Calculated properties

compound; symmetry; case; functional; remark; result; experiment
Ag7Cu3 (1 1 0); P4/mmm; 8.1-Å-thick slab; DFT-PBEsol; -; DOS near E_F (about ±0.2 eV) 0.304 states/eV per atom; -
Hf5Fe4Zn (1 0 1); P4/mmm; 12.2-Å-thick slab; DFT-PBEsol; -; surface energy per unit area 2.76 J/m²; -
ZrPd12Bi3; P4/mmm; neutral O_{i} defect, supercell of 32 atoms; hybrid DFT (HSE06); -; DOS near E_F (about ±0.4 eV) 0.378 states/eV per atom; -
Ti3B4; C2/m; C_{B} defect (3-fold site), 1 out of 20; DFT (r2SCAN); -; energy of substitution 0.80 eV; -
LaAgF4; P4/mmm; -; hybrid DFT (HSE06); -; V/N 16.3 Å^3/atom; -
LuCoH3 (1 0 0); Cmcm; 3.5-Å-thick slab; DFT (r2SCAN); -; VBM depth below vacuum 2.81 eV; -
LaNi6Ge4; P-6m2; Zn_{Ge} defect (9-fold site), 1 out of 12; hybrid DFT (HSE06); doubtful: it includes the strain energy of another functional's geometry; energy of substitution 0.94 eV; -
TiCo2Si (1 1 0); Fm-3m; 8.0-Å-thick slab; DFT (LDA); -; total magnetic moment per atom 0.00 μ_B/atom; -
Mn2Cu2N; P4/mmm; -; DFT (r2SCAN); -; V/N 11.9 Å^3/atom; -
Zr2ZnN; Cmcm; -; DFT (r2SCAN); -; V/N 15.6 Å^3/atom; -
CsGaCl3; P-1; (010) surface, 6.6 Å film; hybrid DFT (HSE06); -; electron affinity (EA) 1.41 eV; -
Y5GeTe4 (0 0 1); I4/m; 9.0-Å-thick slab; DFT (LDA); -; work function 3.42 eV; -
Ir2Ni; -; slab cut parallel to the (001) plane, film thickness ~12 Å, {110}-oriented with respect to the parent cubic axes, Cu in place of the outermost Ir; rev-vdW-DF2; -; work function 4.58 eV; -
Y3BiTe2 (1 0 0); C2/m; 12.3-Å-thick slab; hybrid DFT (HSE06); -; calculated bandgap 0.00 eV; -
Sc6Al2O (1 1 1); Fm-3m; 15.2-Å-thick slab; DFT (r2SCAN); -; surface energy per unit area 1.42 J/m²; -
HfNb2CN2 (1 1 0); I4mm; 8.9-Å-thick slab; HISS; -; DOS near E_F (about ±0.2 eV) 0.212 states/eV per atom; -
PbZrF6 (1 1 0); Cmme; 12.5-Å-thick slab; DFT (r2SCAN); -; electron affinity (EA) 2.99 eV; -
beta-Cr2N; P-31m; (10-10) surface, 16.3 Å film; hybrid DFT (HSE06); -; work function 4.34 eV; Cr2N (P-31m): work function = 3.45 eV (film, 298 K, ion-plasma coating on steel, glow-discharge cleaned, contact potential difference)
tetragonal AgInS2; -; Mo_{Ag} defect, 1 out of 8; r2SCAN+rVV10; doubtful; "net spin magnetic moment per cell 0.185 μ_B; maximum local spin moment 0.063 μ_B"; -
Mg2La8In; C2/m; -; PET-OMat-S (machine-learned potential); without LO-TO splitting; highest Γ-point phonon frequency 197 cm^-1; -
La2Rh4AuAs3; P-4m2; -; DFT (r2SCAN); -; "unit cell dimension a 4.235 Å; c 10.54 Å"; -
Ca4AsBiO; I4mm; F substituting for O, 1 in 5; hybrid DFT (HSE06); -; energy of substitution 1.00 eV; -
Y6P5As; C2/m; -; GAM; doubtful: it includes the strain energy of another functional's geometry; formation energy from the elements -1.03 eV atom⁻¹; -
CaPdAuAg; I-4m2; -; PET-OMat-S (machine-learned potential); -; softest optical mode frequency at q = 0 (negative if unstable) 89.18 cm^-1; -